amorphous SiO$_{2}$ surface bearing 4.1 OH per square nanometre, etch step (*O)3Si(OH) + HF(g) + NH3(g) → (*O)2SiF(OH) + *OH + NH3(g) (HF breaking the Si-O back bond, with NH3 as the proton's relay), at a site where one Si atom starts bonded to O at 1.60, O at 1.63, O at 1.64, O at 1.64 Å, 1.45 nm² cell; r2SCAN+rVV10 (remark: not checked against measurements; a better way to the gas may need less; one patch of a glass that a learned potential made; one site of one small amorphous model; the surface is metastable, as it has a lower form); desorption energy (E$_{des}$) of the gas-phase product: 0.72 eV
post-perovskite IrNaO$_{3}$, r2SCAN structure, axes a < c < b; LAK + Boltzmann transport with a constant mean free path (remark: the same calculation in r2SCAN missed its lab check; so anisotropic that a polycrystal's value can lie far from the mean; numerically unsure, as it hardly conducts in one direction); apparent carrier concentration from the magnitude of the mean Hall coefficient at 295 K: 2.44 ×10²² cm⁻³
gas-phase reaction TaH(OMe)4 → Ta(OMe)3 + MeOH; PBE0-D3(BJ) (remark: not checked against measurements; the saddle lies below the separated products); ΔH‡ (298 K), one step: 229.5 kJ/mol; one-step activation entropy at 298 K and 1 bar: 8 J/(mol K)
one Re atom on substrate-free monolayer 1H-MoS$_{2}$ with a Mo-centred vacancy complex that includes all six S neighbours, three from each face; rev-vdW-DF2 on r2SCAN+rVV10 geometries (remark: not checked against measurements; the empty opening is metastable; a trap on the path costs more to leave; leaving the opening costs more); cross-layer diffusion barrier starting at the landing site: 0.38 eV
amorphous In-Ga-Zn oxide (In:Ga:Zn = 3:1:1), O atom (bonded to 3 In and 1 Ga; 3.12 Å from the defect) at interstitial H (charge +1; as a hydroxyl; nearest metals In at 2.6 Å, In at 2.6 Å, In at 2.8 Å, In at 2.9 Å and In at 3.1 Å); LAK on r2SCAN geometries (remark: such values missed their lab check; a learned potential made the glass); ¹⁷O quadrupole coupling constant (C_Q): -2.90 MHz
InGaZnO$_{4}$ (amorphous), In atom (bonded to 5 O; 3.92 Å from the defect) at interstitial H (charge -1; as H on metal; nearest metals Zn at 1.6 Å, Zn at 1.7 Å, In at 3.2 Å, In at 3.2 Å and Ga at 3.3 Å); LAK on r2SCAN geometries (remark: such values missed their lab check, which had only other elements; a learned potential made the glass; usually not the lowest form at this charge); ¹¹⁵In NMR quadrupolar coupling parameter C_Q: -248 MHz
gaseous Fe(C8H7F3NOS)2(OtBu) (C8H7F3NOS has SMILES Cc1nc(C=C([O-])C(F)(F)F)sc1C), from the crystal with space group P-1, 2 formula units per primitive cell; rev-vdW-DF2; magnitude of the molecular dipole: 2.73 D; average length of the Fe–O bonds: 1.905 Å; average length of the Fe–N bonds: 2.179 Å
amorphous oxide with a metal composition of In:Ga:Zn = 5:1:6, In atom (bonded to 5 O; 3.10 Å from the defect) at interstitial H (charge -1; as a hydroxyl; nearest metals In at 2.6 Å, Zn at 2.6 Å, In at 2.7 Å, Zn at 2.7 Å and In at 2.8 Å); HSE06 on r2SCAN geometries (remark: such values missed their lab check, which had only other elements; a learned potential made the glass; the structure isn't a minimum in HSE06; it may ionize in a larger cell; metals trap two of the electrons, and in HSE06 such forms are almost never as stable as charge +1); ¹¹⁵In NMR quadrupolar coupling parameter C_Q: 188 MHz
overlayer of CH on the Si-terminated hexagonal MoSi$_{2}$(10$\bar{1}$1) surface, 1.07 nm² cell; rev-vdW-DF2 (remark: the surface itself rearranges); work function of the adsorbate-covered surface at 13.1 per nm²: 3.71 eV; q$_{Bader}$ per adsorbate (average, 13.1 nm⁻²): -1.79 e
hydroxylated monoclinic ZrO2(-111), with 4.5 bridging OH per nm², H2O adsorbed on a full inhibitor layer of butylphosphonic acid (bound by BuPO3H2 + OH* → PC4H10O3* + H2O; 4.5 per nm²), 1.33 nm² cell, gas at 10 Pa; transition-state theory on ωB97M-V//r2SCAN+rVV10 (remark: r2SCAN+rVV10 missed its lab check on layers' densities and losses; the reference surface relaxed to a lower form); log₁₀ of the equilibrium fractional surface coverage of the undissociated molecule at 250 °C, reactions excluded: -7.4
gaseous GeH2(PMe3)⁺, doublet, cation of: dihydrido(trimethylphosphine)germanium; ωB97X-D3(BJ); Ge Hirshfeld charge: 0.30 e; Hirshfeld charge q per single-atom H ligand on the central Ge: -0.01 e; Hirshfeld charge on the trimethylphosphine ligand: 0.72 e; Hirshfeld N$_{α}$ − N$_{β}$ for the Ge atom: 0.78; Hirshfeld spin population ρ$_{spin}$ of each single-atom H substituent on the central Ge: 0.05; Hirshfeld spin on the P(CH3)3 fragment: 0.12
bare Ir(111), surface Ir atom (bonded to 9 Ir, and to C of the adsorbate; 0.2 Å above the adsorbate-free surface's top heavy atom) beside intact adsorbed CO, coverage 0.98 per nm²; RPBE ΔSCF on r2SCAN+rVV10 geometries; Ir 4f7/2 XPS peak position on a Fermi-referenced binding-energy scale calibrated with one measured line: 61.04 eV; Ir 4f7/2 core-level shift with respect to the substrate line: 0.23 eV
wurtzite AlN, P incorporated on the Al sublattice, charge -3, spin 1/2, about C1 symmetry, nucleus: Al with 4 N at 1.86 to 1.96 Å and 1 P at 2.43 Å, 2.43 Å from the atom with the most spin; DD-PBE0 on HSE06 geometries (remark: this charge is never the stable one; the isotropic part lacks core polarization); isotropic component of the aluminum-27 hyperfine interaction: 29.7 MHz; ²⁷Al anisotropic hyperfine constant b (A∥ = a + 2b): 9.00 MHz
H/Si(111), coverage 10.4 H nm⁻², adsorbed on the clean 2×2 adatom/rest-atom reconstruction, reaction 1/2 H2(g) → H(surface), 1.53 nm² cell; HSE06//r2SCAN+rVV10 (remark: r2SCAN+rVV10 missed its lab check on metals; a rebuilt layer, which a real surface needn't reach); ΔE$_{r}$ averaged over coverage from 0 to this value: -0.82 eV; interval-averaged reaction energy (coverage from 7.8/nm² to the current coverage): -0.34 eV
the gas-phase dissociative electron attachment e⁻ + GeMe3(OH) → GeMe3 + OH⁻; ωB97M-V//ωB97X-D3(BJ) (remark: not checked against measurements); 0 K thermochemical threshold energy: 2.84 eV
CN(a) → C(a) + N(a) over the Co/Si-terminated CoSi(100) facet; harmonic transition-state theory on r2SCAN+rVV10//rev-vdW-DF2 (remark: the same calculation in rev-vdW-DF2 missed its lab check on barriers; the surface itself rearranges; the energy of spin polarization is rev-vdW-DF2's; the slab's lower magnetic state isn't used); common logarithm of the rate constant of the back reaction in s⁻¹ per site, at 300 °C and unit coverages: 1.9